Calculated properties

When the reaction O-H* + O-SiHMe(OEt)* → (O)2SiHMe* + EtOH (later ligand exchange; following O-H* + SiHMe(OEt)2 → O-SiHMe(OEt)* + EtOH; the grafted Si is bonded to one O of the surface) on a-SiO2 surface with an areal OH density of 4.1 × 10¹⁴ cm⁻² (1.45 nm² cell) is calculated with transition-state theory on RPBE//r²SCAN+rVV10 (remark: r2SCAN+rVV10 missed its lab check on barriers; one patch of a glass that a learned potential made; the reference surface relaxed to a lower form), the log10 of the first-order rate constant for barrier crossing in 1/s at 100 °C is -6.8, the log10 of the first-order rate constant for barrier crossing in 1/s at 200 °C is -2.9, the log10 of the first-order rate constant for barrier crossing in 1/s at 300 °C is -0.4 and the log10 of the first-order rate constant for barrier crossing in 1/s at 400 °C is 1.4.
We ran transition-state theory on HSE06-D3(BJ)//r²SCAN+rVV10 with a CCSD(T) cluster correction on the etch step (*N)2(*NH)SiH + HF(g) + HF(g) → (*N)2SiHF···*NH2 + HF(g) (HF adding across the Si-N back bond (to *NH), with a second HF as the proton's relay) on β-Si3N4(0001) with 6.0 Si-H and 6.0 NH per nm² (1.50 nm² cell) (remark: r2SCAN+rVV10 missed its lab check on barriers; the products lie above the transition state) and found that its log₁₀[k(25 °C)/s⁻¹] for reaction from the adsorbed complex is -0.3, its log₁₀[k(250 °C)/s⁻¹] for reaction from the adsorbed complex is 4.8 and its log₁₀[k(600 °C)/s⁻¹] for reaction from the adsorbed complex is 7.5.
We ran transition-state theory on HSE06-D3(BJ)//r²SCAN+rVV10 on the reaction Cl* + H* → HCl(g) (recombinative desorption) at two top atoms that face each other across a trough (Si-Cl and Ge-H) on otherwise H-covered Si(110) (1.25 nm² cell) (remark: r2SCAN+rVV10 missed its lab check on barriers; the products lie above the transition state) and found that its log k (base 10, s⁻¹), 400 °C is -5.9, its log k (base 10, s⁻¹), 600 °C is -1.3, its log k (base 10, s⁻¹), 800 °C is 1.6 and its log k (base 10, s⁻¹), 1000 °C is 3.6.
When the reaction CH(CH3)2* → H* + C3H6(g) (β-hydride elimination; the group's β H atom goes to a surface Ge atom that is two bonds from its site) at the two atoms of one dimer (Ge-CH(CH3)2 and Ge-H) on Ge(001)-(2×1) with no spectator adsorbates around the reaction site (2.56 nm² cell) is calculated with transition-state theory on RPBE//r²SCAN+rVV10 (remark: not checked against measurements), the log k (base 10, s⁻¹), 300 °C is -0.9, the log k (base 10, s⁻¹), 400 °C is 1.3 and the log k (base 10, s⁻¹), 500 °C is 2.9.